Q: What does DFT (r2SCAN) give for hexagonal La2Pd2GeAs in P-6m2?
A: The Fermi-level density of states is 0.52 per eV per atom.

Q: What does DFT (r2SCAN) give for monoclinic Ca8Ir2Sn in C2?
A: The Fermi-level density of states is 0.53 per eV per atom.

Task: estimate the DFT (r2SCAN) result for hexagonal Ti4CuZnC2 in P-6m2.
Answer: Fermi-level density of states 0.56 per eV per atom

Task: estimate the DFT (r2SCAN) result for tetragonal La2MgPd4Si3 in P-4m2.
Answer: Fermi-level density of states 0.42 per eV per atom

Q: What does DFT (r2SCAN) give for orthorhombic Zr3Cu4Sn4 in Immm?
A: The Fermi-level density of states is 0.48 per eV per atom.

Task: estimate the DFT (r2SCAN) result for Mg6Pt5Ga in Immm.
Answer: Fermi-level density of states 0.28 per eV per atom

Q: What does r²SCAN+rVV10 give for monoclinic AsP in P21/m?
A: The Fermi-level density of states is 0.059 per eV per atom.

Q: What does DFT (r2SCAN) give for cubic Rh2CuGa in Fm-3m?
A: The Fermi-level density of states is 0.80 per eV per atom.

Task: estimate the r²SCAN+rVV10 result for monoclinic V4CTe5 in C2/m.
Answer: Fermi-level density of states 0.40 per eV per atom

Task: estimate the DFT (r2SCAN) result for monoclinic Ti2V4Al3 in C2/m.
Answer: Fermi-level density of states 0.65 per eV per atom

Q: What does DFT (r2SCAN) give for Ti5O2 in C2/c?
A: The Fermi-level density of states is 0.39 per eV per atom.

Task: estimate the DFT (r2SCAN) result for KPtS2O9 in P-1.
Answer: Fermi-level density of states 0.22 per eV per atom

Q: What does DFT (r2SCAN) give for tetragonal Ca5Ga2Al in I4/mcm?
A: The Fermi-level density of states is 0.54 per eV per atom.

Task: estimate the DFT (r2SCAN) result for monoclinic Y6Pt2S in P21/c.
Answer: Fermi-level density of states 0.82 per eV per atom

Q: What does DFT (r2SCAN) give for orthorhombic NiPdAuIn in Pmmm?
A: The Fermi-level density of states is 0.21 per eV per atom.

Task: estimate the DFT (r2SCAN) result for monoclinic MnCo3As4 in P2/m.
Answer: Fermi-level density of states 0.40 per eV per atom

Task: estimate the DFT (r2SCAN) result for rhombohedral Sc2Rh2Zn15 in R-3m.
Answer: Fermi-level density of states 0.25 per eV per atom

Task: estimate the DFT (r2SCAN) result for tetragonal BaLa2Zn3 in P4/mmm.
Answer: Fermi-level density of states 0.70 per eV per atom

Q: What does DFT (r2SCAN) give for VNiRhZn in P4mm?
A: The Fermi-level density of states is 0.70 per eV per atom.

Task: estimate the DFT (r2SCAN) result for hexagonal Sr2PdSi3 in P6/mmm.
Answer: Fermi-level density of states 0.33 per eV per atom

Q: What does DFT (r2SCAN) give for monoclinic Rh2Cu in C2/m?
A: The Fermi-level density of states is 1.08 per eV per atom.

Task: estimate the DFT (r2SCAN) result for orthorhombic Fe3Pd2Pt in Cmmm.
Answer: Fermi-level density of states 0.60 per eV per atom

Q: What does DFT (r2SCAN) give for AuSb in Fm-3m?
A: The Fermi-level density of states is 0.47 per eV per atom.

Q: What does DFT (r2SCAN) give for Sr2Ag in I4/mcm?
A: The Fermi-level density of states is 0.81 per eV per atom.

Task: estimate the DFT (r2SCAN) result for CsCl-type LaIn in Pm-3m.
Answer: Fermi-level density of states 0.42 per eV per atom

Q: What does DFT (r2SCAN) give for tetragonal La2IrPt4Ga3 in P-4m2?
A: The Fermi-level density of states is 0.71 per eV per atom.

Q: What does DFT (r2SCAN) give for orthorhombic Ho3Os in Pnma?
A: The Fermi-level density of states is 0.63 per eV per atom.

Task: estimate the DFT (r2SCAN) result for La3Ni2Si4 in C2/m.
Answer: Fermi-level density of states 0.58 per eV per atom

Task: estimate the DFT (r2SCAN) result for YAuAl in P-62m.
Answer: Fermi-level density of states 0.52 per eV per atom

Q: What does DFT (r2SCAN) give for τ2-Cr3Al9Si?
A: The Fermi-level density of states is 0.34 per eV per atom.

Task: estimate the DFT (r2SCAN) result for tetragonal Ca2Pt4AuSi3 in P-4m2.
Answer: Fermi-level density of states 0.49 per eV per atom

Q: What does DFT (r2SCAN) give for Ba2Ga4SnGe3 in P-4m2?
A: The Fermi-level density of states is 0.32 per eV per atom.